Simulation summary

amorphous Ga-Zn oxide (Ga:Zn = 1:1), O atom (bonded to 1 Ga and 3 Zn; 2.83 Å from the defect) at an O vacancy holding two H (charge +2; as one H on metal and a hydroxyl; the missing O was bonded to 2 Ga and 1 Zn; nearest metals Ga at 1.5 Å, Zn at 2.4 Å, Ga at 2.5 Å, Zn at 3.1 Å and Zn at 3.3 Å)
functional: DFT (r2SCAN)
remark: such values missed their lab check; a learned potential made the glass; the sign means little, as η is near 1
quadrupole coupling C_Q of ¹⁷O: -2.16 MHz
field-gradient asymmetry η: 0.91

β-Si3N4(0001) with 6.0 NH2 and 6.0 NH per nm², band of the Si-N stretch of NH2 bonded to Si (mixed with the motion of the slab's own bonds; 4 modes per cell) at the reacting site before the step Ru(chd)(CO)3 → Ru(chd)(CO)2* + CO (chd = 1,3-cyclohexadiene), 1.5 nm² cell
functional: DFT-PBEsol
mean length of the stretching bonds: 1.732 Å

amorphous phase of HfAl2O5, reaction Hf-O + NH3 → Hf-NH2 + H-O of one molecule with one Hf-O bond, at one 2.12 Å bond picked as typical, with the attacked Hf bonded to 6 O, and the leaving O to 2 Al and 1 Hf at angles of 117° and 132° to the bond
functional: rev-vdW-DF2 on r²SCAN+rVV10 geometries
remark: barely checked against measurements; a learned potential made the glass; other bonds change too; probably about 0.2 eV too low, to judge by coupled cluster on molecules; the search is unsure in glasses with a metal; includes the molecule's move from another atom, where it may react more easily; the attacked bond doesn't fully break
activation barrier (from the molecule's lowest state beside the bond): 2.10 eV

Ga2O3 (amorphous), Ga atom (neighbours O at 1.95, 2.01, 2.01, 2.02 and 2.34 Å; H at 1.54 Å; nearest metal Ga at 2.94 Å; 1.54 Å from the defect) at an O vacancy holding one H (charge -1; as H on metal; the missing O was bonded to 3 Ga; nearest metals Ga at 1.7 Å, Ga at 1.7 Å, Ga at 2.0 Å, Ga at 3.3 Å and Ga at 3.3 Å)
functional: HSE06 on r²SCAN geometries
remark: such values missed their lab check; a learned potential made the glass; metals trap two of the electrons
quadrupole coupling C_Q of ⁷¹Ga: -30.3 MHz
field-gradient asymmetry η: 0.45

regular Si-Si bond with added H and OH near the interface of SiO2 on Si0.5Ge0.5(001) strained to Si, 1.6 Å into the Si0.5Ge0.5 from interface 1
functional: hybrid DFT (HSE06)
remark: one site in one model; one charge is only metastable; a lower structure may be missing; its rebonding leaves an atom further out short of a bond; its depth differs with its charge; this method missed its lab check
transition level above valence band of Si0.5Ge0.5 (+2/+1): -0.43 eV
transition level above valence band of Si0.5Ge0.5 (+1/0): -0.64 eV

amorphous In-Ga-Zn oxide (In:Ga:Zn = 1:3:2), O atom (bonded to 2 Ga and 1 Zn at 1.80 to 1.98 Å), defect-free, quenched sample 6
functional: DFT (r2SCAN)
remark: such values missed their lab check; a learned potential made the glass
quadrupole coupling C_Q of ¹⁷O: 3.91 MHz
field-gradient asymmetry η: 0.72

reaction cyclo[CH2CH2CH2CH2CH2]* → cyclo[CH2CH2CH2CH2CH]* + H* on Al-terminated NiAl(100)
functional: RPBE//rev-vdW-DF2
energy of the transition state relative to the gas-phase reactant: 1.21 eV

Co(acac)3 adsorbed on Si-terminated CoSi2(111) precovered with 4.0 Si per nm², 1.49 nm² cell, acac: acetylacetonate
functional: r²SCAN+rVV10//rev-vdW-DF2
remark: the same calculation in rev-vdW-DF2 missed its lab check on clean surfaces
adsorption energy (negative if bound): -1.53 eV
change in adsorption energy from the clean surface (positive if weaker): -0.26 eV

reactant complex of the gas-phase abstraction Al(CH3CH(CH3)O)(CH3)2 + Cl → Al(CH3CH(CH2)O)(CH3)2 + HCl, doublet
functional: ωB97M-V//ωB97X-D3(BJ)
remark: not checked against measurements
enthalpy at 298 K relative to the separated reactants: -188.3 kJ/mol

SiF4 on aminated monoclinic-phase HfO2(001), 3.8 μ₂-NH2 and 3.8 μ₂-OH per nm², coverage 0.95 per nm², intact
functional: rev-vdW-DF2//r²SCAN+rVV10
remark: not checked against measurements; the surface is metastable, as it has a lower form
adsorption energy (negative if bound): -0.94 eV

freestanding (010)-oriented ZrO2 thin film 2 cation layers thick, cut from the ferroelectric orthorhombic Pca2_1 phase, polar axis c, with 2 H2O taken up on each face per 27 Å² cell
functional: r²SCAN on r²SCAN+rVV10 geometries
remark: the same calculation in r2SCAN+rVV10 missed its lab check
surface energy (mean of both faces, relative to the crystal and free H2O at 0 K): -0.2 J/m2

In-Ga-O in the amorphous phase (In:Ga at. ratio 1:2), O atom (bonded to 1 In and 2 Ga; to 1 In and 3 Ga without the defect; 1.79 Å from the defect) at an O vacancy (charge +2; the missing O was bonded to 3 Ga; nearest metals Ga at 1.8 Å, Ga at 2.1 Å, Ga at 2.8 Å, In at 3.1 Å and Ga at 3.5 Å)
functional: DFT (r2SCAN)
remark: not checked against measurements; a learned potential made the glass; without the cell's charged background, about 0.2 eV higher per unit of positive charge; with the core hole its sign may differ
initial-state O 1s binding-energy shift (relative to its element's mean in the defect-free film): 0.30 eV
initial-state O 1s binding-energy shift (relative to the same atom without the defect): 0.13 eV

reaction Ru(cymene)(tmm)* + O* → Ru(cyclo[C(C(CH3)2)CHCHC(CH3)CHCH])(tmm)* + OH* on Ru(0001) precovered with 7.5 O per nm², 1.59 nm² cell, cymene: p-cymene, tmm: trimethylenemethane
functional: harmonic transition-state theory on RPBE//rev-vdW-DF2
remark: may be too fast, as any rise to the separated fragments isn't counted
log10 of the forward rate constant in s⁻¹ (200 °C, per site at unit coverages): 6.3
log10 of the forward rate constant in s⁻¹ (300 °C, per site at unit coverages): 7.6
log10 of the forward rate constant in s⁻¹ (400 °C, per site at unit coverages): 8.5

In-Ga-O in the amorphous phase (In:Ga at. ratio 1:5), O atom (neighbours Ga at 1.83 Å (which has 4 O), Ga at 1.85 Å (4 O), Ga at 1.98 Å (5 O)), defect-free, quenched sample 1, 1 eV broadening, energy scale calibrated to ZnO's measured peak
functional: LAK with a full core hole on r²SCAN geometries
remark: such values missed their lab check; a learned potential made the glass
onset of the O K-edge absorption (where the cross-section reaches 0.25 Mb): 532.84 eV
centroid of the O K-edge absorption (over 528 to 548 eV): 538.73 eV
peak energy of the O K-edge absorption (the only peak): 534.3 eV

reaction Rh(hfac)(CO)2* + O* → Rh(CF3C(O)CC(CF3)O)(CO)2* + OH* on Rh(100), hfac: hexafluoroacetylacetonate
functional: rev-vdW-DF2
remark: this method missed its lab check; the barrier may be too low, as DFT didn't follow the whole path
activation barrier from the separately adsorbed reactants: 1.18 eV

ordered Hf0.5Zr0.5O2 [No. 7], N_O-Y_Zr associate, polar orthorhombic phase, Hf and Zr in alternate (001) planes, charge +1, spin 1/2, on the O site with 2 Hf and 1 Zr at a mean 2.11 Å, about C1 symmetry, nucleus: Zr with 7 O at 1.99 to 2.26 Å, 2.99 Å from the atom with the most spin
functional: hybrid DFT (HSE06)
remark: the isotropic part is numerically unsure by about 3 MHz; the isotropic part lacks core polarization
isotropic ⁹¹Zr hyperfine coupling a: -5.74 MHz

HF-mediated Ge-F bond rupture of Ge(OH)3-F with H3O⁺, in water, 3 further explicit waters, etchant at 1 mol/L, its parts already together, an alternative to the lowest path found, associative path
functional: PBE0-D3(BJ)/SMD//B3LYP-D4
remark: this method missed its lab check
Gibbs energy barrier at 25 °C (largest rise from the reactants or any minimum reached first): 43.4 kJ/mol

SiMe3(NMe2) adsorbed on α-quartz SiO2(10-10) with 7.6 vicinal silanols per nm², coverage 0.76 per nm², intact
functional: r²SCAN+rVV10
remark: at best metastable, as a reacted form is lower in r2SCAN+rVV10
shortest hydrogen bond (O-H···N, from the surface's H to the acceptor): 1.45 Å
largest change in Si-N bond length on adsorption: 0.057 Å
largest change in C-N bond length on adsorption: 0.023 Å
largest change in C-H bond length on adsorption: -0.013 Å

SiC [P63mc], O on C's site at the single Shockley stacking fault (3,1) on (0001), 4H polytype, Zhdanov numbers counted towards the Si face, charge 0
functional: r²SCAN (VASP)
relaxation volume (far from the fault): 2.7 Å³

non-polar orthorhombic (Pbcn) HfO2 with Al on 9.38% of the cation sites and V on 9.38% of the cation sites, stress-free, one quasi-random Hf26Al3V3O64 cell
functional: HSE06 on r²SCAN+rVV10 geometries
remark: not checked against measurements
energy relative to the polar Pca21 phase: -55.8 meV per formula unit

intermediate 2 for water attack cleaving the Si–N bond of SiF3–N(SiH3)2, a cluster model of silicon nitride, in aqueous solution, 1 further explicit water, in pure water, associative path; at this point: adduct
functional: ωB97M-V/SMD//B3LYP-D4
Si-N Wiberg bond order (bond to the leaving group): 0.40
intrinsic atomic orbital charge on the central Si: 2.00 e
intrinsic atomic orbital charge on the leaving N: -1.10 e
Si-O Wiberg bond order (new bond): 0.77

a regular Si-O bond near the interface of HfO2 on Si(001), 0.4 Å into the Si from interface 1, the upper (001) face of Si against HfO2, total charge 0, reaction: Si-O + H2O → Si-OH + H-O
functional: HISS
remark: one path at one site in one model; the bonds that change differ from those named; not checked against measurements
forward barrier: 1.59 eV
reverse barrier: 0.86 eV
reaction energy (final less initial state): 0.73 eV

elementary step MoOCl4* → MoOCl3* + Cl* on the Si termination of tetragonal MoSi2(112) at 5.6 nm⁻² I precoverage, 1.24 nm² cell
functional: optB88-vdW//rev-vdW-DF2
remark: the same calculation in rev-vdW-DF2 missed its lab check on clean surfaces' barriers; the surface itself rearranges; the layer rearranges into a higher form than its reference, and a lower one may exist; the search may have missed a lower arrangement of the layer
activation barrier from the adsorbed reactant: 0.26 eV

the gas-phase oxidative addition Ru(chd)(CO)2 + HBr → RuH(chd)Br(CO)2, chd: 1,3-cyclohexadiene
functional: ωB97M-V//ωB97X-D3(BJ)
remark: this method missed its lab check on transition metals' reaction enthalpies; the path may end in a higher isomer of the product
reaction enthalpy at 298 K: -132.4 kJ/mol
Gibbs energy of reaction at 100 °C and 1 bar: -72.7 kJ/mol
Gibbs energy of reaction at 200 °C and 1 bar: -56.4 kJ/mol
Gibbs energy of reaction at 300 °C and 1 bar: -40.2 kJ/mol
Gibbs energy of reaction at 400 °C and 1 bar: -24.0 kJ/mol